First-principles data

## bare W(110), reaction AlCl3 → AlCl2* + Cl* at a full inhibitor layer of aniline (bound by aniline → C6H6N* + ½ H2; 2.0 per nm²), 1.48 nm² cell, gas at 10 Pa
transition-state theory on optB88-vdW//r²SCAN+rVV10 results
remark: not checked against measurements; with estimated vibrations
Arrhenius parameter E$_a$ for the rate constant from the adsorbed state at 250 °C: 0.26 eV
log10 of the rate constant from the adsorbed state in s⁻¹ at 250 °C: 10.5
log10 of the rate constant of the reverse reaction in s⁻¹ at 250 °C: 9.5
base-10 logarithm of the per-site forward rate in s⁻¹ at 250 °C, assuming no reverse reaction: 4.3

## a-Si$_3$N$_4$ surface bearing 4.3 NH$_2$ groups and 4.3 NH groups per nm², reaction NH2* + ethanedithiol → C2H5S2* + NH3 (ethanedithiol = 1,2-ethanedithiol), 1.16 nm² supercell, gas pressure 10 Pa
transition-state theory on optB88-vdW//r²SCAN+rVV10 results
remark: r2SCAN+rVV10 missed its lab check on sticking probabilities; a higher saddle may lie on the way; its edge-sharing tetrahedra may be unusually reactive; one patch of a glass that a learned potential made; the saddle covers only part of the step; the slab has a lower form
Arrhenius parameter E$_a$ for the rate constant from the adsorbed state at 250 °C: 0.96 eV
log10 of the rate constant from the adsorbed state in s⁻¹ at 250 °C: 1.8
log10 of the rate constant of the reverse reaction in s⁻¹ at 250 °C: 12.2
log10 of the reactive sticking probability at 250 °C: -7.2

## pristine Ru(0001), reaction RuO4 → RuO3* + O* at a full inhibitor layer of butanal (bound by butanal → C4H7O* + ½ H2; 3.8 per nm²), 1.57 nm² supercell, gas pressure 10 Pa
transition-state theory on optB88-vdW//r²SCAN+rVV10 results
remark: not checked against measurements; from a constrained structure, not a true saddle; the adsorbed precursor is ionized, so this holds only at about one per cell; the inhibitors move aside, over an unknown barrier; the rate leaves out the wait in a deeper state, so may be far too fast; the top may be a constrained point on the way into the layer; with estimated vibrations
Arrhenius parameter E$_a$ for the rate constant from the adsorbed state at 250 °C: 0.66 eV
log10 of the rate constant from the adsorbed state in s⁻¹ at 250 °C: 5.7

## pristine Cu(111), reaction AlMe3 → AlMe2* + Me* (AlMe3 = trimethylaluminium) at a full inhibitor layer of acetic acid (bound by AcOH → C2H3O2* + ½ H2; 6.7 per nm²), 1.48 nm² supercell, gas pressure 10 Pa
transition-state theory on rev-vdW-DF2//r²SCAN+rVV10 results
remark: not checked against measurements; from a constrained structure, not a true saddle; the inhibitors move aside, over an unknown barrier; with estimated vibrations
Arrhenius parameter E$_a$ for the rate constant from the adsorbed state at 250 °C: 0.54 eV
log10 of the rate constant from the adsorbed state in s⁻¹ at 250 °C: 6.4
log10 of the rate constant of the reverse reaction in s⁻¹ at 250 °C: -3.0
log10 of the reactive sticking probability at 250 °C: -7.4

## amorphous SiO2 with 4.1 OH per nm², carrying the product of O-H* + RuCp2 → O-Ru(C5H5)* + CpH, reaction Ru(C5H5)* + H2 → RuH* + CpH, 1.45 nm² cell, gas at 10 Pa
transition-state theory on optB88-vdW//r²SCAN+rVV10 results
remark: not checked against measurements; a lower path may exist; a structure isn't fully relaxed; one patch of a glass that a learned potential made; the precursor's own reaction is doubtful; the slab has a lower form
Arrhenius parameter E$_a$ for the rate constant from the adsorbed state at 250 °C: 1.28 eV
log10 of the rate constant from the adsorbed state in s⁻¹ at 250 °C: 0.1
log10 of the rate constant of the reverse reaction in s⁻¹ at 250 °C: 5.6
base-10 logarithm of the per-site forward rate in s⁻¹ at 250 °C, assuming no reverse reaction: -7.8

## bare TiN(100), reaction Ru(C6H6)(chd) → Ru(chd)* + C6H6* (and then C6H6 leaves to the gas; Ru(C6H6)(chd) = (benzene)(1,3-cyclohexadiene)ruthenium), 1.16 nm² cell, gas at 10 Pa
transition-state theory on optB88-vdW//r²SCAN+rVV10 results
remark: r2SCAN+rVV10 missed its lab check on sticking probabilities; a higher saddle may lie on the way; the adsorbed molecule has a nearly broken bond
Arrhenius parameter E$_a$ for the rate constant from the adsorbed state at 250 °C: 0.19 eV
log10 of the rate constant from the adsorbed state in s⁻¹ at 250 °C: 11.8

## amorphous Al2O3 with 7.2 OH per nm², reaction O-H* + HfCl4 → O-HfCl3* + HCl at a full inhibitor layer of bis(dimethylamino)dimethylsilane (bound by SiMe2(NMe2)2 + H* → SiC4H12N* + C2H7N; 1.8 per nm²), 1.11 nm² cell, gas at 10 Pa
transition-state theory on HSE06-D3(BJ)//r²SCAN+rVV10 results
remark: not checked against measurements; a lower path may exist; from a constrained structure, not a true saddle; one patch of a glass that a learned potential made; the slab has a lower form; the top may be a constrained point on the way into the layer; with estimated vibrations
Arrhenius parameter E$_a$ for the rate constant from the adsorbed state at 250 °C: 1.20 eV
log10 of the rate constant from the adsorbed state in s⁻¹ at 250 °C: 2.8
log10 of the reactive sticking probability at 250 °C: -1.3

## bare amorphous HfO2, reaction SiMe3(NMe2) → SiMe3* + NMe2* (SiMe3(NMe2) = (dimethylamino)trimethylsilane), 1.19 nm² cell, gas at 10 Pa
transition-state theory on optB88-vdW//r²SCAN+rVV10 results
remark: r2SCAN+rVV10 missed its lab check on sticking probabilities; a lower path may exist; one patch of a glass that a learned potential made
Arrhenius parameter E$_a$ for the rate constant from the adsorbed state at 250 °C: 0.86 eV
log10 of the rate constant from the adsorbed state in s⁻¹ at 250 °C: 2.9
log10 of the rate constant of the reverse reaction in s⁻¹ at 250 °C: -5.3
log10 of the reactive sticking probability at 250 °C: -0.6